DFT results

r²SCAN on r²SCAN+rVV10 geometries gives a C atom (in C9H24HfN3; bonded to 2 H, N and C; one of 3 alike) of reacted Hf(NEtMe)4 (split into C9H24HfN3 (on Mo and O) and C3H8N (on Mo)) on 0.5 ML O(3-fold hollow)/Mo(110)-(2×1) (adsorption density 0.55 nm⁻²) (remark: other products may be lower) a ground-state Bader charge of C of 0.40 e and an initial-state C 1s CLS range over like atoms (max − min) of 0.19 eV.
r²SCAN on r²SCAN+rVV10 geometries gives a C atom (bonded to 3 H and Si) of intact adsorbed SiMe3Cl on AlN(0001) surface with three F atoms per four surface Al atoms (adsorption density 1.00 nm⁻²) (remark: the slab has an unscreened polarization field; at best metastable, as a reacted form is lower; a bond of the surface opens) a ground-state Bader charge of C of -0.86 e, a net Bader charge of the core-ionized carbon atom, core-hole charge included of -1.44 e and a number of electrons gained by the adsorbate on core-hole formation from Bader analysis, which overestimates the charge transfer of 0.13.
r2SCAN gives C on O's site next to Zr on Al's site in α-Al2O3 [R-3c] (charge -1, atom: C with 3 Al at 1.86 to 1.95 Å and 1 Zr at 1.96 Å, part of the defect) a ground-state Bader charge of C of -2.41 e.
r2SCAN gives the Ge(Si)-B(Si) associate in 4H-SiC (4H polytype, charge -1, on the Si site with 4 C at 1.89 to 1.90 Å, atom: C with 1 B at 1.74 Å, 2 Si at 1.88 Å and 1 Ge at 1.96 Å, 1.7 Å from the defect) a ground-state Bader charge of C of -2.30 e and a change in C Bader charge relative to the perfect crystal of 0.47 e.
r²SCAN on r²SCAN+rVV10 geometries predicts that a C atom (in C5H7O2; bonded to H and 2 C) of reacted acetylacetone (enol) (split into C5H7O2 (on Sn) and H (on O)) on bare r-SnO2(110) (rutile phase) (adsorption density 0.78 nm⁻²) (remark: other products may be lower) has a ground-state Bader charge of C of 0.17 e, a net Bader charge of the core-ionized carbon atom, core-hole charge included of -1.24 e and a number of electrons gained by the adsorbate on core-hole formation from Bader analysis, which overestimates the charge transfer of 0.20.
r²SCAN on r²SCAN+rVV10 geometries gives a C atom (in CH3Al; bonded to 3 H and Al) of the adsorbed product of the step AlMe2* → AlMe* + Me* (earlier: AlMe3 monomer dissociates at its bond to Me) on bare W(110) (coverage 0.88 per nm²) (remark: the product may have lower forms; a charge-transfer final state, so the main line may lie higher) a net Bader charge of the core-ionized carbon atom, core-hole charge included of -1.38 e and a number of electrons gained by the adsorbate on core-hole formation from Bader analysis, which overestimates the charge transfer of 0.94.
r²SCAN on r²SCAN+rVV10 geometries gives a C atom (in C5H7O2; bonded to 3 H and C; 1.5 Å above the adsorbate-free surface's top heavy atom) of reacted acetylacetone (enol) (split into C5H7O2 (on Ga) and H (on O)) on hydroxylated β-Ga2O3(010) surface with 5.8 terminal and 5.8 bridging OH groups per nm² (adsorption density 0.73 nm⁻²) (remark: other products may be lower) a ground-state Bader charge of C of -0.05 e, a net Bader charge of the core-ionized carbon atom, core-hole charge included of -1.15 e and a number of electrons gained by the adsorbate on core-hole formation from Bader analysis, which overestimates the charge transfer of 0.11.
r²SCAN on r²SCAN+rVV10 geometries gives a C atom (in C5H2F6O2; bonded to 3 F and C; one of 2 alike) of reacted hexafluoroacetylacetone (enol) (inserted into a surface Ge-Si bond) on dimer-reconstructed Si0.5Ge0.5(100) bearing OH on Si and H on Ge in all dimers, in an alternating left-right pattern along the row (adsorption density 0.82 nm⁻²) (remark: one random arrangement of the alloy; other products may be lower) a ground-state Bader charge of C of 1.85 e and an initial-state C 1s CLS range over like atoms (max − min) of 0.34 eV.
r²SCAN on r²SCAN+rVV10 geometries predicts that a C atom (bonded to H and 2 C; C-C 1.36 to 1.48 Å) of intact adsorbed Pt(MeCp)Me3 on clean Ge(100)-p(2×2) surface with asymmetric dimers (adsorption density 0.78 nm⁻²) (remark: partly dissociated, with a bond stretched by over 18%; at best metastable, as a reacted form is lower; less sure, as electrons probably drifted into a level that the hole pulls down) has a net Bader charge of the core-ionized carbon atom, core-hole charge included of -1.21 e and a number of electrons gained by the adsorbate on core-hole formation from Bader analysis, which overestimates the charge transfer of 0.31.
r²SCAN on r²SCAN+rVV10 geometries predicts that a C atom (bonded to O, and to O and Zn of the surface) of intact adsorbed CO on hydroxylated wurtzite ZnO(0001), with 5.6 bridging OH per nm² (coverage 0.92 per nm²) (remark: the slab has an unscreened polarization field; a bond of the surface opens) has a ground-state Bader charge of C of 1.29 e, a net Bader charge of the core-ionized carbon atom, core-hole charge included of 0.45 e and a number of electrons gained by the adsorbate on core-hole formation from Bader analysis, which overestimates the charge transfer of 1.18.
r2SCAN gives a single C atom inserted into amorphous Ti47N33O20 (in one cell, at the highest saddle of the easiest endless path, with nearby atoms N 1.89, Ti 2.02, N 2.04, Ti 2.08, Ti 2.16, Ti 2.22, Ti 2.58 Å away) (remark: a learned potential made the glass) a Bader charge Q_B of carbon of -1.07 e, an approximate partial volume of C of 8.2 Å3, a change in the cell's magnetic moment on adding C of 1.09 Bohr magnetons and a max. host atom displacement (N moves most) of 0.85 Å.
r²SCAN on r²SCAN+rVV10 geometries predicts that a C atom (in C3H7AlO; bonded to 3 H and C; 0.7 Å above the adsorbate-free surface's top heavy atom) of the adsorbed product of the step O-H* + O-AlMe(OiPr)* → (O)2Al(OiPr)* + CH4 (earlier: AlMe2(OiPr) monomer binds at O-H and loses Me as CH4) on amorphous Ta2O5 bearing 4.7 OH groups per square nanometer (adsorption density 0.79 nm⁻²) (remark: one small patch, and a learned potential made the glass; the surface is metastable, as it has a lower form; the product may have lower forms) has a ground-state Bader charge of C of 0.01 e, a net Bader charge of the core-ionized carbon atom, core-hole charge included of -1.09 e and a number of electrons gained by the adsorbate on core-hole formation from Bader analysis, which overestimates the charge transfer of 0.07.
r²SCAN on r²SCAN+rVV10 geometries predicts that a C atom (in CH3O; bonded to 3 H and O) of reacted MeOH (split into CH3O (on Hf) and H (on O)) on bare, unpassivated amorphous HfO2 (adsorption density 0.84 nm⁻²) (remark: one small patch, and a learned potential made the glass; other products may be lower) has a ground-state Bader charge of C of 0.59 e, a net Bader charge of the core-ionized carbon atom, core-hole charge included of -0.53 e and a number of electrons gained by the adsorbate on core-hole formation from Bader analysis, which overestimates the charge transfer of 0.19.
r²SCAN on r²SCAN+rVV10 geometries predicts that a C atom (bonded to 3 H and N; one of 4 alike) of intact adsorbed SiMe2(NMe2)2 on bare Pd(111) slab (adsorption density 0.95 nm⁻²) has a ground-state Bader charge of C of 0.28 e, a net Bader charge of the core-ionized carbon atom, core-hole charge included of -0.81 e and a number of electrons gained by the adsorbate on core-hole formation from Bader analysis, which overestimates the charge transfer of 0.46.
r²SCAN on r²SCAN+rVV10 geometries gives a C atom (bonded to 2 H and 2 C; one of 2 alike) of intact adsorbed tricarbonyl(1,3-cyclohexadiene)ruthenium on bare Cu(111) slab (adsorption density 1.14 nm⁻²) (remark: partly dissociated, with a bond stretched by over 18%; at best metastable, as a reacted form is lower) a ground-state Bader charge of C of 0.06 e.
r²SCAN on r²SCAN+rVV10 geometries gives a C atom (in C12H9Co2O6; bonded to O and Co, and to Ru of the surface) of reacted dicobalt hexacarbonyl tert-butylacetylene (split into C12H9Co2O6 (on O and Ru) and H (on Ru)) on Ru(0001) with one hcp-bound O atom per four top-layer Ru atoms (2×2 periodicity) (adsorption density 0.57 nm⁻²) (remark: other products may be lower) a ground-state Bader charge of C of 0.81 e, a net Bader charge of the core-ionized carbon atom, core-hole charge included of 0.12 e and a number of electrons gained by the adsorbate on core-hole formation from Bader analysis, which overestimates the charge transfer of 1.00.